Calculated properties

Q: What does HSE12s give for the YZr2Ga(110) surface in Cmcm (d_slab = 4.2 Å)?
A: The calculated bandgap is 0.0 eV.

Q: What does HSE06 give for SrEuAu2Zn4Ge2 in Amm2?
A: The calculated bandgap is 0.0 eV.

Q: What does HSE06 give for Cs2CdAsH in P21/m?
A: The calculated bandgap is 2.1 eV.

Q: What does HISS give for La3Cr2N6 in I4/mmm?
A: The calculated bandgap is 0.0 eV.